With OFR2, we obtain for Ru2CoNi2Al5 (P4mm) a density of states within about 0.4 eV of the Fermi level of 0.431 states/eV per atom. With r2SCAN+rVV10, we obtain for W4Ni9 (R-3m) a density of states within about 0.4 eV of the Fermi level of 1.099 states/eV per atom. With r2SCAN, we obtain for YRuIn3 (Pm-3m) a density of states within about 0.4 eV of the Fermi level of 0.411 states/eV per atom. With PBEsol, we obtain for the point defect N_i[0] in ZrPd14Bi (P4/mmm) (32-atom supercell) a density of states within about 0.4 eV of the Fermi level of 0.922 states/eV per atom. With LDA, we obtain for the point defect In_Si in Y4SiAsS2 (P2/m) (site fraction 1/4) a density of states within about 0.4 eV of the Fermi level of 0.282 states/eV per atom. With AM05, we obtain for KTlAu2Te2 (P-3m1) a density of states within about 0.4 eV of the Fermi level of 0.065 states/eV per atom. Calculations on the point defect Cu_Y[0] in Y2CuSe (R-3m) (28-atom supercell) with r2SCAN yield a density of states within about 0.4 eV of the Fermi level of 0.668 states/eV per atom. With PBEsol, we obtain for Sc6SbSe5 (C2/m) a density of states within about 0.4 eV of the Fermi level of 0.553 states/eV per atom. With PBEsol, we obtain for the point defect Al_Fe (site 2 of 3) in Fe5Pt4Ni7 (Pmmm) (x_Al = 20%) a density of states within about 0.4 eV of the Fermi level of 0.877 states/eV per atom, a spin polarisation near the Fermi level of -46.49 %, a net spin moment of the cell of 16.84 μB and a largest spin moment on one atom of 3.032 μB. Calculations on ZrTa3Pt2Ge4 (Cm) with r2SCAN yield a density of states within about 0.4 eV of the Fermi level of 0.349 states/eV per atom, a shear modulus (Hill average) of 46.06 GPa, a Young's modulus (Hill average) of 127.4 GPa, a Poisson's ratio (Hill average) of 0.383, a longitudinal speed of sound in a polycrystal of 4.325 km/s and a transverse speed of sound in a polycrystal of 1.885 km/s. With r2SCAN, we obtain for TaNbMoRh (F-43m) a density of states within about 0.4 eV of the Fermi level of 0.858 states/eV per atom. Calculations on Ge2C (I41/amd) with r2SCAN-L yield a density of states within about 0.4 eV of the Fermi level of 0.128 states/eV per atom. Calculations on the point defect Ir_Pt in Pt (site fraction 1/27) with PBEsol yield a density of states within about 0.4 eV of the Fermi level of 1.505 states/eV per atom. With LDA, we obtain for Au3Cu (Pm-3m) a density of states within about 0.4 eV of the Fermi level of 0.274 states/eV per atom. With HSE06, we obtain for the point defect Bi_Mo in Cr3Si-type Mo3Al (x_Bi = 4.17%) a density of states within about 0.4 eV of the Fermi level of 0.401 states/eV per atom. With BLYP, we obtain for the point defect Bi_Hf (4-fold site) in Hf3Ge2 (P4/mbm) (site fraction 1/18) a density of states within about 0.4 eV of the Fermi level of 0.590 states/eV per atom. With PBEsol, we obtain for the point defect Sc_Y in YPtP (P-6m2) (site fraction 1/12) a density of states within about 0.4 eV of the Fermi level of 0.396 states/eV per atom. With SOGGA, we obtain for Hf4Zn5GaAl6 (Cm) (close pair) (remark: doubtful: the average over energy may be far from the value at the Fermi level itself, and can even change the other way) a density of states within about 0.4 eV of the Fermi level of 0.277 states/eV per atom. Calculations on FeAl6 (Cmcm) with optPBE-vdW yield a density of states within about 0.4 eV of the Fermi level of 0.337 states/eV per atom. Calculations on the point defect Au_Sn[0] (site 1 of 3) in Ba2Au3Sn4As (P-4m2) (30-atom supercell) with PBEsol yield a density of states within about 0.4 eV of the Fermi level of 0.437 states/eV per atom. With HSE06, we obtain for Cr2Co (I4/mmm) a density of states within about 0.4 eV of the Fermi level of 0.471 states/eV per atom. Calculations on the point defect Sn_Cr in A15 Cr3Si (site fraction 1/24) with HSE06 yield a density of states within about 0.4 eV of the Fermi level of 0.464 states/eV per atom. Calculations on the point defect B_i[0] in NbMo7 (R-3m) (32-atom supercell) with r2SCAN+D3(BJ)-ATM yield a density of states within about 0.4 eV of the Fermi level of 0.552 states/eV per atom. Calculations on P substituting for Sb in Ca6PdSb2 (P-62m) (1 in 6) with rMS-RPBEl yield a density of states within about 0.4 eV of the Fermi level of 0.557 states/eV per atom.